Simulation summary

crystal  space group  system  theory  lowest optical phonon at the zone centre (negative if imaginary) [cm⁻¹]
Au5Ni  P4/mmm  -  r2SCAN  40.86
27R-SiC  -  +1.5% [1-100] uniaxial strain  MACE-MPA-0 (machine-learned potential)  92.65
BaMg4Ga2Si  P4/mmm  -  PET-OMAD-S (machine-learned potential)  75.42
PtZnIn  F-43m  -  PET-OMAD-S (machine-learned potential)  135.2